Relaxed structures from a DFT study of C substituting for Si at the coincidence interface of Si-terminated NiSi2(111) with N-terminated TiN(111)

They can include metastable forms and reference structures, such as a clean host or a free molecule. Learned potentials proposed many of the starting structures, and made any amorphous part.

A periodic cell (CN48Ni36Si71Ti36), relaxed in r2SCAN with the first 45 atoms held:
192
Lattice="9.52 3.2978 0 -7.616 6.5957 0 -0.0159 -0.3525 24.9285" pbc="T T T"
Ti 0.306 1.656 19.233
Ti 2.287 3.661 19.218
Ti -0.454 4.377 19.205
Ti -3.348 4.911 19.335
Ti -6.318 5.461 19.349
Ti 3.211 0.944 19.36
Ti -2.504 2.222 19.355
Ti 8.033 2.756 19.421
Ti 5.094 3.204 19.421
Ti 4.212 5.913 19.357
Ti 1.45 6.527 19.365
Ti -1.447 7.036 19.392
N 1.895 2.041 20.399
N -0.888 2.814 20.391
N 1.159 4.834 20.39
N 4.813 1.485 20.456
N 6.697 3.858 20.46
N -1.688 5.34 20.525
N 0.177 7.631 20.457
N 0.099 0.089 20.561
N -3.789 3.319 20.61
N 3.753 4.257 20.557
N -4.71 5.871 20.609
N 3.059 7.093 20.62
Si -4.98 4.329 21.495
Si 1.004 1.163 21.707
Si -1.187 4.036 21.697
Si 2.369 4.491 21.696
Si 6.536 4.207 22.139
Si 0.58 7.601 22.135
Si -3.011 7.752 22.138
Ni -3.132 3.182 22.677
Ni -4.908 6.486 22.681
Ni 2.627 6.594 22.68
Ni 0.74 3.223 22.897
Ni 8.427 3.162 22.915
Ni 4.562 3.312 22.918
Ni -1.251 6.493 22.939
Si -1.142 2.089 23.432
Si 2.664 2.154 23.442
Si 0.696 5.419 23.445
Si 6.453 2.124 23.494
Si -3.08 5.336 23.52
Si 4.481 5.473 23.521
Si 2.723 8.744 23.526
Si -3.127 3.589 0.065
Si -4.967 6.871 0.066
Si 2.628 6.936 0.06
Si 0.715 3.599 0.184
Si 8.374 3.608 0.198
Si 4.488 3.65 0.2
Si -1.22 6.851 0.215
Ni -1.233 2.518 0.916
Ni 2.624 2.459 0.925
Ni 6.411 2.504 0.913
Ni 0.743 5.829 0.908
Ni -3.127 5.766 0.977
Ni 4.492 5.849 0.96
Ni 2.644 9.105 0.965
Si 0.693 1.418 1.685
Si -1.185 4.712 1.672
Si 2.606 4.691 1.669
Si 6.393 4.716 1.677
Si -3.107 7.982 1.717
Si 0.71 8.011 1.686
Si -5.021 4.714 1.751
Si 0.678 5.825 3.24
Si -1.244 2.53 3.251
Si 2.579 2.511 3.266
Si 6.369 2.525 3.266
Si -3.163 5.818 3.293
Si 4.474 5.851 3.27
Si 2.567 9.123 3.276
Ni 0.651 1.436 4.017
Ni -1.223 4.736 3.994
Ni 2.578 4.715 3.99
Ni 6.37 4.735 3.997
Ni 0.644 8.013 4.017
Ni -5.073 4.745 4.082
Ni -3.148 8.017 4.076
Si -3.135 3.635 4.772
Si 0.659 3.627 4.794
Si 8.261 3.638 4.778
Si 4.49 3.654 4.821
Si 2.544 6.915 4.809
Si -1.254 6.898 4.85
Si -5.097 6.953 4.871
Si 2.554 4.751 6.349
Si 4.405 1.472 6.432
Si -1.263 4.692 6.412
Si -5.132 4.78 6.397
Si 6.402 4.805 6.42
Si 0.576 8.001 6.365
Si 0.53 1.499 6.467
Ni 8.197 3.57 7.024
Ni -3.217 3.711 7.009
Ni 0.684 3.697 7.049
Ni 4.464 3.707 7.107
Ni 2.492 6.928 7.109
Ni -1.325 6.914 7.174
Ni -5.146 6.98 7.191
Si 6.291 2.553 7.908
Si 0.582 5.832 7.944
Si -3.248 5.868 7.93
Si 4.43 5.899 7.888
Si 2.447 9.117 7.877
Si 2.562 2.634 7.961
Ni -1.279 2.525 8.331
Si 8.139 3.62 9.343
Si -3.161 3.706 9.276
Si 0.604 3.686 9.383
Si 4.416 3.885 9.606
Si 2.286 6.846 9.57
Si -5.34 6.973 9.593
Si -1.502 6.957 9.612
Ni 4.391 6.249 10.107
Ni 2.263 9 10.132
Ni 0.326 1.606 10.172
Ni 6.252 2.552 10.155
Ni 2.598 2.696 10.237
Ni 0.323 5.784 10.197
Ni -3.431 5.854 10.205
C -5.364 5.153 10.556
Si -1.553 2.678 10.727
Si 0.368 7.868 11.217
Si 4.438 1.535 11.253
Si -1.568 5.017 11.344
Si 6.564 4.224 11.508
Si 2.311 3.761 12.203
Si 0.432 1.579 12.294
Si -6.022 5.413 12.265
Si 4.297 5.998 12.26
N 0.335 -0.051 13.045
N 4.768 1.566 13.021
N 3.789 4.431 13.044
N 0.189 7.677 13.002
N 1.916 2.21 13.143
N 1.175 4.784 13.139
N -1.773 5.335 13.064
N 3.12 7.154 13.064
N -0.743 2.529 13.231
N -3.826 3.145 13.242
N 6.742 3.806 13.172
N -4.724 5.953 13.285
Ti -0.158 5.956 14.119
Ti 6.441 2.066 14.2
Ti -2.136 3.691 14.211
Ti -3.061 6.484 14.162
Ti 1.651 8.183 14.323
Ti -1.226 0.978 14.386
Ti 3.639 2.629 14.351
Ti 0.699 3.27 14.436
Ti 5.487 4.808 14.406
Ti 2.613 5.468 14.44
Ti 1.749 0.511 14.507
Ti -4.913 4.328 14.504
N -0.558 4.348 15.525
N -1.467 7.053 15.47
N 3.338 1.008 15.586
N 0.399 1.566 15.62
N -2.458 2.098 15.58
N 8.011 2.65 15.564
N 5.177 3.173 15.58
N 2.338 3.776 15.594
N -3.338 4.863 15.565
N -6.258 5.434 15.636
N 4.215 5.957 15.644
N 1.346 6.556 15.551
Ti -1.805 5.426 16.747
Ti 4.856 1.555 16.827
Ti 2.015 2.124 16.833
Ti -0.868 2.657 16.808
Ti 1.044 4.909 16.794
Ti 0.123 7.628 16.808
Ti 0.099 -0.09 16.858
Ti -3.728 3.2 16.851
Ti 6.734 3.745 16.85
Ti 3.908 4.332 16.855
Ti -4.622 5.966 16.851
Ti 2.955 7.099 16.865
N 0.718 3.238 17.987
N -2.132 3.804 18.034
N 1.667 0.466 18.059
N -1.237 1.033 18.073
N 6.441 2.115 18.133
N 3.613 2.619 18.078
N -4.978 4.326 18.101
N 5.476 4.848 18.112
N 2.646 5.423 18.057
N -0.197 6.018 18.053
N -3.043 6.518 18.091
N 1.662 8.19 18.107

A periodic cell (CN48Ni36Si71Ti36), relaxed in r2SCAN with the first 45 atoms held:
192
Lattice="9.52 3.2978 0 -7.616 6.5957 0 -0.0159 -0.3525 24.9285" pbc="T T T"
Ti 0.306 1.656 19.233
Ti 2.287 3.661 19.218
Ti -0.454 4.377 19.205
Ti -3.348 4.911 19.335
Ti -6.318 5.461 19.349
Ti 3.211 0.944 19.36
Ti -2.504 2.222 19.355
Ti 8.033 2.756 19.421
Ti 5.094 3.204 19.421
Ti 4.212 5.913 19.357
Ti 1.45 6.527 19.365
Ti -1.447 7.036 19.392
N 1.895 2.041 20.399
N -0.888 2.814 20.391
N 1.159 4.834 20.39
N 4.813 1.485 20.456
N 6.697 3.858 20.46
N -1.688 5.34 20.525
N 0.177 7.631 20.457
N 0.099 0.089 20.561
N -3.789 3.319 20.61
N 3.753 4.257 20.557
N -4.71 5.871 20.609
N 3.059 7.093 20.62
Si -4.98 4.329 21.495
Si 1.004 1.163 21.707
Si -1.187 4.036 21.697
Si 2.369 4.491 21.696
Si 6.536 4.207 22.139
Si 0.58 7.601 22.135
Si -3.011 7.752 22.138
Ni -3.132 3.182 22.677
Ni -4.908 6.486 22.681
Ni 2.627 6.594 22.68
Ni 0.74 3.223 22.897
Ni 8.427 3.162 22.915
Ni 4.562 3.312 22.918
Ni -1.251 6.493 22.939
Si -1.142 2.089 23.432
Si 2.664 2.154 23.442
Si 0.696 5.419 23.445
Si 6.453 2.124 23.494
Si -3.08 5.336 23.52
Si 4.481 5.473 23.521
Si 2.723 8.744 23.526
Si -3.083 3.593 0.055
Si -4.925 6.873 0.058
Si 2.668 6.942 0.059
Si 0.762 3.604 0.179
Si 8.423 3.617 0.193
Si 4.536 3.659 0.195
Si -1.173 6.859 0.21
Ni -1.183 2.531 0.907
Ni 2.675 2.463 0.91
Ni 6.462 2.517 0.897
Ni 0.79 5.832 0.901
Ni 4.548 5.859 0.95
Ni -3.074 5.767 0.965
Ni 2.701 9.112 0.953
Si 2.665 4.699 1.645
Si 0.746 1.426 1.664
Si -4.962 4.723 1.741
Si -1.133 4.721 1.673
Si 6.453 4.726 1.668
Si -3.048 7.986 1.688
Si 0.768 8.022 1.658
Si 2.667 2.519 3.241
Si 6.461 2.538 3.24
Si -1.158 2.556 3.239
Si 0.774 5.835 3.226
Si -3.074 5.823 3.276
Si 4.578 5.869 3.255
Si 2.661 9.14 3.255
Ni 2.693 4.727 3.95
Ni 0.732 1.455 3.984
Ni 6.475 4.748 3.99
Ni -1.131 4.761 4.004
Ni -3.052 8.021 4.025
Ni 0.743 8.031 3.967
Ni -4.978 4.76 4.075
Si 0.772 3.649 4.747
Si 4.602 3.649 4.783
Si 8.365 3.643 4.772
Si -3.038 3.651 4.772
Si -1.142 6.932 4.827
Si 2.637 6.93 4.769
Si -5.005 6.978 4.83
Si 2.732 4.768 6.286
Si 0.73 8.036 6.305
Si 0.652 1.54 6.428
Si -1.13 4.708 6.422
Si -5.013 4.807 6.389
Si 6.554 4.823 6.401
Si -3.066 8.064 6.362
Ni 8.351 3.578 7.032
Ni -3.106 3.728 7.016
Ni 0.873 3.742 6.981
Ni 4.636 3.673 7.063
Ni 2.612 6.936 7.056
Ni -5.029 7.03 7.127
Ni -1.157 6.986 7.142
Si -3.094 5.913 7.84
Si 4.547 5.868 7.802
Si 2.746 2.651 7.908
Si 0.718 5.87 7.909
Si 2.606 9.111 7.906
Si 6.453 2.605 7.98
Ni -1.085 2.572 8.209
Si 0.883 3.713 9.244
Si -3.079 3.709 9.303
Si 8.311 3.726 9.323
Si 4.599 3.814 9.53
Si 2.424 6.845 9.512
Si -1.277 7.115 9.526
Si -5.212 7.182 9.501
Ni 4.485 6.024 10.018
Ni -3.216 6.109 10.072
Ni 0.424 1.651 10.204
Ni 2.727 2.765 10.205
Ni 0.402 5.757 10.193
Ni 2.42 9.019 10.2
Ni 6.502 2.669 10.314
Si -4.98 4.864 10.448
Si -1.081 3.206 10.486
Si 4.515 1.593 11.232
Si 0.539 7.793 11.272
Si -1.619 5.267 11.391
C 6.662 3.456 11.88
Si 2.31 3.753 12.2
Si 4.311 6.008 12.22
Si 0.355 1.604 12.318
Si -6.233 5.459 12.345
N 4.768 1.564 13.02
N 6.752 3.787 13.04
N 3.787 4.44 13.035
N 0.198 7.649 13.039
N 0.226 -0.007 13.149
N 1.881 2.21 13.14
N 1.159 4.776 13.138
N -1.798 5.366 13.105
N 3.081 7.131 13.084
N -3.833 3.139 13.228
N -0.791 2.54 13.266
N -4.803 5.956 13.258
Ti -2.161 3.682 14.192
Ti -0.168 5.949 14.152
Ti -3.117 6.498 14.176
Ti 3.63 2.633 14.344
Ti -1.199 8.599 14.267
Ti 0.689 3.283 14.442
Ti 5.436 4.831 14.423
Ti 2.606 5.467 14.424
Ti 1.618 8.171 14.391
Ti 1.731 0.529 14.508
Ti -1.195 0.986 14.456
Ti -4.939 4.338 14.484
N -0.577 4.344 15.534
N -1.486 7.044 15.494
N 3.322 1.013 15.592
N 0.383 1.571 15.638
N -2.479 2.103 15.579
N 7.985 2.647 15.596
N 5.172 3.171 15.577
N 2.329 3.774 15.595
N -3.359 4.861 15.559
N -6.269 5.435 15.648
N 4.206 5.954 15.638
N 1.335 6.544 15.575
Ti -1.819 5.432 16.744
Ti 4.843 1.561 16.825
Ti 2.002 2.118 16.835
Ti -0.895 2.667 16.815
Ti -3.729 3.198 16.837
Ti 3.9 4.319 16.849
Ti 1.04 4.907 16.804
Ti 0.112 7.632 16.833
Ti 0.084 -0.096 16.869
Ti 6.724 3.747 16.863
Ti -4.637 5.965 16.852
Ti 2.96 7.081 16.869
N 0.712 3.236 17.989
N -2.141 3.811 18.037
N 1.661 0.464 18.063
N -1.245 1.034 18.079
N 6.433 2.116 18.138
N 3.603 2.618 18.079
N -4.982 4.325 18.1
N 5.47 4.85 18.11
N 2.645 5.418 18.06
N -0.202 6.015 18.059
N -3.052 6.521 18.092
N 1.664 8.182 18.111

A periodic cell (CN48Ni36Si71Ti36), relaxed in r2SCAN with the first 45 atoms held:
192
Lattice="9.52 3.2978 0 -7.616 6.5957 0 -0.0159 -0.3525 24.9285" pbc="T T T"
Ti 0.306 1.656 19.233
Ti 2.287 3.661 19.218
Ti -0.454 4.377 19.205
Ti -3.348 4.911 19.335
Ti -6.318 5.461 19.349
Ti 3.211 0.944 19.36
Ti -2.504 2.222 19.355
Ti 8.033 2.756 19.421
Ti 5.094 3.204 19.421
Ti 4.212 5.913 19.357
Ti 1.45 6.527 19.365
Ti -1.447 7.036 19.392
N 1.895 2.041 20.399
N -0.888 2.814 20.391
N 1.159 4.834 20.39
N 4.813 1.485 20.456
N 6.697 3.858 20.46
N -1.688 5.34 20.525
N 0.177 7.631 20.457
N 0.099 0.089 20.561
N -3.789 3.319 20.61
N 3.753 4.257 20.557
N -4.71 5.871 20.609
N 3.059 7.093 20.62
Si -4.98 4.329 21.495
Si 1.004 1.163 21.707
Si -1.187 4.036 21.697
Si 2.369 4.491 21.696
Si 6.536 4.207 22.139
Si 0.58 7.601 22.135
Si -3.011 7.752 22.138
Ni -3.132 3.182 22.677
Ni -4.908 6.486 22.681
Ni 2.627 6.594 22.68
Ni 0.74 3.223 22.897
Ni 8.427 3.162 22.915
Ni 4.562 3.312 22.918
Ni -1.251 6.493 22.939
Si -1.142 2.089 23.432
Si 2.664 2.154 23.442
Si 0.696 5.419 23.445
Si 6.453 2.124 23.494
Si -3.08 5.336 23.52
Si 4.481 5.473 23.521
Si 2.723 8.744 23.526
Si -3.08 3.543 0.06
Si -4.916 6.821 0.066
Si 2.675 6.888 0.067
Si 0.768 3.541 0.184
Si 4.545 3.6 0.204
Si 8.44 3.55 0.202
Si -1.167 6.801 0.218
Ni 2.683 2.4 0.923
Ni -1.18 2.458 0.91
Ni 6.476 2.457 0.92
Ni 0.795 5.765 0.91
Ni -3.068 5.702 0.979
Ni 4.556 5.791 0.979
Ni 2.723 9.042 0.976
Si 0.753 1.356 1.683
Si -1.128 4.641 1.679
Si 2.67 4.627 1.668
Si 6.464 4.658 1.71
Si -3.038 7.916 1.703
Si 0.785 7.949 1.677
Si -4.942 4.645 1.784
Si 0.781 5.715 3.242
Si -1.152 2.432 3.251
Si 2.682 2.404 3.261
Si 6.493 2.434 3.274
Si -3.056 5.707 3.298
Si 4.593 5.75 3.298
Si 2.7 9.021 3.292
Ni 0.746 1.338 4.009
Ni -1.127 4.622 4.004
Ni 2.686 4.602 3.983
Ni -3.025 7.909 4.043
Ni 0.783 7.906 3.994
Ni -4.934 4.628 4.146
Ni 6.495 4.635 4.063
Si 0.767 3.519 4.795
Si 4.605 3.525 4.807
Si 8.391 3.51 4.814
Si -1.115 6.794 4.807
Si 2.674 6.79 4.824
Si -4.978 6.857 4.849
Si -3.006 3.52 4.888
Si 2.717 4.582 6.329
Si 0.789 7.828 6.338
Si -1.129 4.537 6.429
Si -3.036 7.894 6.391
Si 0.662 1.359 6.46
Si -4.924 4.624 6.479
Si 6.601 4.661 6.502
Ni 8.394 3.355 7.079
Ni 4.622 3.515 7.079
Ni 0.821 3.558 7.058
Ni 2.684 6.728 7.122
Ni -1.105 6.762 7.09
Ni -4.994 6.89 7.133
Ni -3.035 3.549 7.19
Si 6.453 2.369 7.884
Si 2.7 2.514 7.941
Si -3.058 5.741 7.924
Si 4.617 5.695 7.932
Si 2.687 8.934 7.897
Si 0.784 5.686 7.973
Ni -1.051 2.309 8.304
Si 8.305 3.22 9.419
Si 0.65 3.527 9.371
Si 4.578 3.591 9.509
Si -1.113 6.727 9.458
Si -5.261 7.066 9.5
Si 2.659 6.579 9.564
Si -2.473 3.187 9.894
Ni 6.332 2.248 10.135
Ni -3.213 6.3 10.108
Ni 0.396 1.457 10.205
Ni 4.84 5.779 10.191
Ni 2.576 8.777 10.168
C -1.509 1.576 10.274
Ni 2.65 2.686 10.256
Ni 0.618 5.59 10.271
Si -4.748 4.731 10.426
Si -1.605 5.034 11.241
Si 0.497 7.761 11.24
Si 4.489 1.622 11.345
Si 6.507 4.182 11.302
Si 2.3 3.785 12.213
Si 0.378 1.629 12.306
Si -6.209 5.463 12.301
Si 4.302 6.015 12.284
N 6.708 3.863 13.046
N -1.788 5.339 12.992
N 0.197 7.672 13.013
N 0.242 0.008 13.121
N 4.754 1.612 13.075
N 1.887 2.237 13.148
N 3.765 4.455 13.066
N 3.086 7.143 13.083
N -0.772 2.584 13.205
N 1.156 4.808 13.153
N -4.799 5.968 13.243
N -3.846 3.182 13.262
Ti -0.2 5.979 14.103
Ti -3.097 6.5 14.147
Ti 6.432 2.104 14.179
Ti -2.157 3.712 14.159
Ti -1.275 0.991 14.336
Ti 3.602 2.661 14.382
Ti 0.674 3.294 14.442
Ti 5.486 4.812 14.384
Ti 2.591 5.491 14.45
Ti 1.624 8.197 14.368
Ti 1.724 0.539 14.502
Ti -4.947 4.357 14.499
N -0.583 4.364 15.518
N -3.358 4.882 15.549
N -1.489 7.067 15.451
N 3.32 1.02 15.585
N 0.377 1.585 15.617
N -2.475 2.119 15.563
N 7.987 2.674 15.56
N 5.166 3.192 15.575
N 2.32 3.792 15.604
N -6.277 5.452 15.642
N 4.2 5.973 15.645
N 1.323 6.566 15.565
Ti -1.821 5.434 16.736
Ti 4.848 1.564 16.814
Ti 2.007 2.136 16.838
Ti -0.89 2.669 16.804
Ti -3.736 3.216 16.837
Ti 6.726 3.76 16.845
Ti 1.035 4.919 16.801
Ti -4.641 5.982 16.847
Ti 0.099 7.642 16.807
Ti 0.078 -0.073 16.853
Ti 3.897 4.347 16.854
Ti 2.945 7.114 16.876
N 0.708 3.241 17.985
N -2.14 3.813 18.032
N 1.657 0.473 18.058
N -1.248 1.042 18.073
N 6.433 2.125 18.131
N 3.609 2.626 18.076
N -4.984 4.335 18.099
N 5.472 4.858 18.105
N 2.641 5.431 18.059
N -0.209 6.025 18.051
N -3.052 6.525 18.085
N 1.652 8.198 18.107

A periodic cell (CN48Ni36Si71Ti36), relaxed in r2SCAN with the first 45 atoms held:
192
Lattice="9.52 3.2978 0 -7.616 6.5957 0 -0.0159 -0.3525 24.9285" pbc="T T T"
Ti 0.306 1.656 19.233
Ti 2.287 3.661 19.218
Ti -0.454 4.377 19.205
Ti -3.348 4.911 19.335
Ti -6.318 5.461 19.349
Ti 3.211 0.944 19.36
Ti -2.504 2.222 19.355
Ti 8.033 2.756 19.421
Ti 5.094 3.204 19.421
Ti 4.212 5.913 19.357
Ti 1.45 6.527 19.365
Ti -1.447 7.036 19.392
N 1.895 2.041 20.399
N -0.888 2.814 20.391
N 1.159 4.834 20.39
N 4.813 1.485 20.456
N 6.697 3.858 20.46
N -1.688 5.34 20.525
N 0.177 7.631 20.457
N 0.099 0.089 20.561
N -3.789 3.319 20.61
N 3.753 4.257 20.557
N -4.71 5.871 20.609
N 3.059 7.093 20.62
Si -4.98 4.329 21.495
Si 1.004 1.163 21.707
Si -1.187 4.036 21.697
Si 2.369 4.491 21.696
Si 6.536 4.207 22.139
Si 0.58 7.601 22.135
Si -3.011 7.752 22.138
Ni -3.132 3.182 22.677
Ni -4.908 6.486 22.681
Ni 2.627 6.594 22.68
Ni 0.74 3.223 22.897
Ni 8.427 3.162 22.915
Ni 4.562 3.312 22.918
Ni -1.251 6.493 22.939
Si -1.142 2.089 23.432
Si 2.664 2.154 23.442
Si 0.696 5.419 23.445
Si 6.453 2.124 23.494
Si -3.08 5.336 23.52
Si 4.481 5.473 23.521
Si 2.723 8.744 23.526
Si -3.064 3.561 0.054
Si -4.903 6.841 0.057
Si 2.689 6.909 0.06
Si 0.784 3.568 0.178
Si 4.561 3.621 0.196
Si 8.452 3.574 0.191
Si -1.147 6.821 0.209
Ni 2.7 2.425 0.905
Ni -1.16 2.479 0.896
Ni 6.495 2.474 0.897
Ni 0.815 5.794 0.901
Ni 2.734 9.071 0.95
Ni -3.048 5.727 0.96
Ni 4.574 5.814 0.957
Si 0.776 1.381 1.663
Si -4.929 4.675 1.742
Si -1.105 4.666 1.653
Si 2.69 4.652 1.651
Si 6.482 4.675 1.675
Si -3.019 7.944 1.678
Si 0.805 7.979 1.663
Si -1.115 2.463 3.229
Si 2.714 2.452 3.237
Si 6.523 2.463 3.242
Si 0.812 5.762 3.228
Si -3.02 5.753 3.27
Si 4.621 5.791 3.265
Si 2.722 9.067 3.257
Ni 0.788 1.379 3.983
Ni -1.089 4.66 3.962
Ni 2.723 4.653 3.957
Ni 6.522 4.658 4
Ni -2.994 7.957 4.003
Ni 0.818 7.959 3.974
Ni -4.914 4.684 4.073
Si -2.982 3.557 4.773
Si 0.809 3.568 4.76
Si 4.636 3.571 4.783
Si 8.423 3.562 4.785
Si -1.078 6.839 4.771
Si 2.706 6.845 4.791
Si -4.935 6.9 4.817
Si 2.746 4.659 6.312
Si 0.817 7.899 6.337
Si -2.968 7.97 6.349
Si 0.716 1.413 6.424
Si -1.068 4.597 6.392
Si -4.909 4.703 6.388
Si 6.613 4.683 6.423
Ni 8.418 3.46 7.044
Ni -3.03 3.59 7.017
Ni 0.882 3.607 7.005
Ni -1.071 6.819 7.016
Ni 4.665 3.572 7.059
Ni 2.73 6.808 7.077
Ni -4.923 6.932 7.103
Si -2.965 5.814 7.799
Si 2.707 9.011 7.832
Si 6.521 2.386 7.878
Si 2.755 2.545 7.908
Si 4.645 5.746 7.88
Si 0.764 5.762 8.023
Ni -1.054 2.404 8.279
Si 0.764 3.544 9.284
Si -2.867 3.715 9.273
Si 8.371 3.469 9.41
Si 4.712 3.58 9.466
Si 2.703 6.733 9.476
Si -5.026 7.121 9.492
Ni -3.062 5.961 10.024
Ni 6.531 2.33 10.146
Ni 2.77 8.967 10.068
Ni 0.519 1.501 10.186
Ni 2.76 2.732 10.228
Ni 4.799 5.749 10.155
Ni 0.95 5.512 10.325
Si -4.803 4.671 10.478
Si -1.389 2.554 10.659
C -1.706 7.145 10.754
Si 4.503 1.615 11.349
Si -1.27 5.301 11.328
Si 6.509 4.246 11.367
Si 0.096 7.36 11.354
Si 2.284 3.828 12.212
Si 0.408 1.595 12.313
Si -6.185 5.475 12.3
Si 4.306 6.029 12.276
N 0.237 -0.016 13.113
N 4.737 1.609 13.1
N 1.892 2.246 13.129
N 6.669 3.822 13.096
N 3.755 4.468 13.069
N -1.771 5.339 13.054
N 3.076 7.153 13.069
N 0.132 7.633 13.1
N -0.773 2.552 13.228
N 1.141 4.805 13.204
N -4.784 5.975 13.243
N -3.845 3.174 13.268
Ti 6.402 2.095 14.208
Ti -2.162 3.709 14.187
Ti -0.204 5.945 14.22
Ti -3.093 6.49 14.155
Ti -1.287 0.975 14.352
Ti 3.585 2.662 14.392
Ti 5.467 4.815 14.4
Ti 1.611 8.18 14.36
Ti 1.717 0.528 14.516
Ti 0.674 3.271 14.45
Ti -4.95 4.356 14.502
Ti 2.584 5.487 14.458
N -0.586 4.345 15.549
N -1.502 7.064 15.495
N 3.313 1.016 15.593
N 0.372 1.573 15.626
N -2.481 2.109 15.574
N 7.983 2.664 15.572
N 5.155 3.189 15.59
N 2.313 3.789 15.616
N -3.361 4.875 15.557
N -6.282 5.446 15.64
N 1.325 6.567 15.589
N 4.195 5.972 15.652
Ti 4.837 1.56 16.832
Ti 2.001 2.128 16.845
Ti -0.887 2.665 16.808
Ti -3.74 3.211 16.844
Ti 1.036 4.913 16.812
Ti -1.834 5.427 16.761
Ti -4.643 5.975 16.85
Ti 0.099 7.643 16.827
Ti 0.081 -0.076 16.857
Ti 6.717 3.757 16.856
Ti 3.895 4.343 16.862
Ti 2.939 7.111 16.877
N 0.707 3.237 17.992
N -2.142 3.806 18.039
N 1.656 0.471 18.062
N -1.249 1.037 18.076
N 6.429 2.123 18.139
N 3.603 2.625 18.08
N -4.986 4.332 18.102
N 5.468 4.855 18.112
N 2.64 5.431 18.065
N -0.209 6.023 18.058
N -3.055 6.521 18.093
N 1.652 8.197 18.113
